{"compound": "tetragonal YTiMoIr2", "space_group": "I-4m2, No. 119", "method": "GGA-PBEsol", "DOS near E_F (about ±0.2 eV) [states/eV per atom]": 0.673, "G_Hill [GPa]": 56.18, "modulus of elasticity (Hill average) [GPa]": 152.8, "elastic stiffness constant C11 [GPa]": 257.0, "elastic stiffness constant C12 [GPa]": 131.7, "elastic stiffness constant C13 [GPa]": 149.2}